Calculated properties

Formula & Symmetry & Case & Theory & Remark & Result \\
\hline
gaseous GeH2(tBu)⁻ & - & singlet, anion of: (tert-butyl)dihydridogermanium & ωB97X-D3(BJ) & - & zero point energy (ZPE) 3.644 eV \\
F penetration TS at Mo3Si(110) (Si-terminated) & - & θ_F = 1.5 atoms/nm², between the lowest surface minimum and the lowest subsurface minimum at depth ≤ 2.15 Å & rev-vdW-DF2 & the saddle leads to a state with a displaced host atom & F local-mode frequency, lower of two normal to the migration path, host frozen 200 cm-1; frequency ν of the stiffer of the two F vibrations perpendicular to the diffusion path, host held fixed 279 cm-1 \\
an intermediate of the gas-phase oxidative addition Ru(C2H5)Cp(CO) + H2 → RuH2(C2H5)Cp(CO) & - & singlet, with both the old and the new bonds & ωB97X-D3(BJ) & - & entropy with respect to the infinitely separated reactants (298 K, 1 bar) -115.4 J/(mol K); Hirshfeld charge of the first reactant fragment 0.00 e \\
SiO2(101) (α-cristobalite, 4.9 single silanols/nm²) & - & band of the Hf-N stretch of N bonded to two C and Hf (mixed with the rock of CH3 bonded to N; one mode per cell) at the reacting site before the step O-Hf(C5H5)(NMe2)2* → O-HfH(C5H5)(NMe2)* + MeN=CH2 (earlier: HfCp(NMe2)3 binds at O-H and loses NMe2 as HNMe2), cell area 1.6 nm² & rev-vdW-DF2 & not checked against measurements & infrared intensity I_⊥ (per cell, field perpendicular to the surface plane) 0.2 km/mol \\
bare (0001) face of cobalt & - & reaction Ru(dmbd)(CO)3 → C9H9O3Ru* + H* (by C-H scission; Ru(dmbd)(CO)3 = tricarbonyl(2,3-dimethylbutadiene)ruthenium), 0.84 nm² supercell & r2SCAN+rVV10 & not checked against measurements & energy of the adsorbed products relative to the separated reactants -2.87 eV \\
gas-phase ion-pair dissociation e⁻ + BrNO → NBr⁺ + O⁻ + e⁻ & - & - & CCSD(T)//ωB97X-D3(BJ) & not checked against measurements & thermodynamic threshold (T = 0 K) 14.38 eV \\
Si & - & complex of oxygen in an interstitial position and hydrogen in an interstitial position, charge 0, spin 1/2, about Cs symmetry, nucleus: Si with 1 O at 1.65 Å and 3 Si at 2.33 to 2.35 Å, 4.47 Å from the atom with the most spin & DD-PBE0 on HSE06 geometries & this charge is never the stable one; probably depends on the cell's size; the isotropic part lacks core polarization & isotropic hyperfine constant a(²⁹Si) -18.8 MHz; A_dip(²⁹Si) (A∥ = A_iso + 2A_dip) -0.71 MHz \\
I–Lu pair (neutral atoms, isolated) & - & lowest state found, head-on (180° c.m. scattering), c.m. energies & scalar-relativistic LDA & not checked against measurements & closest-approach distance at 1000 eV 0.738 Å; closest-approach distance at 3000 eV 0.545 Å \\
gas-phase reaction InMe2(NiPr2) → InMe2(NHiPr) + propene & - & - & transition-state theory on ωB97M(2)//PBE0-D3(BJ) & not checked against measurements & log10(k∞/s⁻¹) at 200 °C -17.2; log10(k∞/s⁻¹) at 300 °C -11.8; log10(k∞/s⁻¹) at 400 °C -8.0 \\
amorphous Si3N4 with surface densities of 4.3 NH2 and 4.3 NH per nm² & - & reaction N-H* + GeCl4 → N-GeCl3* + HCl, 1.16 nm² supercell & optB88-vdW//r2SCAN+rVV10 & r2SCAN+rVV10 missed its lab check on barriers; includes a surface proton's move; its edge-sharing tetrahedra may be unusually reactive; one patch of a glass that a learned potential made; the slab has a lower form & activation energy E_a referenced to the adsorbed state 0.75 eV \\
hydroxyl-terminated α-Al2O3(0001), 15.3 bridging OH per nm² & - & reaction O-H* + O-Co(C5H5)* → (O)2Co* + CpH (later ligand exchange; following O-H* + CoCp2 → O-Co(C5H5)* + CpH; the grafted Co is bonded to one O and two OH of the surface), 1.37 nm² surface cell & transition-state theory on rev-vdW-DF2//r2SCAN+rVV10 & r2SCAN+rVV10 missed its lab check on barriers; a spin crossing wasn't calculated; the products lie above the transition state; the reference surface isn't in its lowest form; the surface rearranged as it relaxed & log₁₀ of the first-order rate constant for crossing the barrier from the start of the path, in s⁻¹, at 100 °C -3.0; log₁₀ of the first-order rate constant for crossing the barrier from the start of the path, in s⁻¹, at 200 °C 0.2; log₁₀ of the first-order rate constant for crossing the barrier from the start of the path, in s⁻¹, at 300 °C 2.3; log₁₀ of the first-order rate constant for crossing the barrier from the start of the path, in s⁻¹, at 400 °C 3.8 \\
atomic I adsorbate on the CoSi2(111) surface with Si termination & - & - & optB88-vdW//rev-vdW-DF2 & the same calculation in rev-vdW-DF2 missed its lab check on binding energies & harmonic-oscillator adsorption free energy at 10 Pa, 200 °C -1.48 eV; harmonic-oscillator adsorption free energy at 10 Pa, 300 °C -1.28 eV; harmonic-oscillator adsorption free energy at 10 Pa, 400 °C -1.08 eV \\
gaseous SiF2(OEt) & - & name: ethoxodifluorosilicon & PBE0-D3(BJ)//ωB97X-D3(BJ) & not checked against measurements & vertical ionisation energy (VIE) 9.31 eV; adiabatic ionization energy 7.80 eV; E(neutral) − E(anion) with both at the neutral equilibrium geometry 1.05 eV; AEA 1.91 eV; anion vertical detachment energy 2.81 eV \\
gaseous Pd(OAc)2⁻ & - & doublet, anion of: bis(acetato)palladium & ωB97X-D3(BJ) & - & zero point energy (ZPE) 2.751 eV \\
gas-phase dissociative ionization e⁻ + Se(SiMe3)Cl → SeCl + SiMe3⁺ + 2 e⁻ & - & - & ωB97M-V//ωB97X-D3(BJ) & not checked against measurements & thermodynamic threshold (T = 0 K) 9.46 eV \\
cubic BAs & F-43m & vacancy of As next to a vacancy of B, in its lowest form at each charge & r²SCAN & not checked against measurements & trace of the relaxation volume tensor for q = +1, E_F at the VBM 1.0 Å³; relaxation volume ΔV_rel of the +1 charge state, Fermi energy at the conduction band edge -0.2 Å³; strain derivative of the defect formation energy, dE_f/dε, for biaxial tension in the (001) plane, q = +1, E_F at the VBM -13 meV/%; strain sensitivity of the defect formation energy under [110] uniaxial tensile stress, signed minimum over orientations (q = +1, Fermi level at VBM) -19 meV/%; strain coefficient of the formation energy (tension positive) for uniaxial loading along [110] with free lateral relaxation, most positive over orientations, charge +1, Fermi level at E_V 6 meV/% \\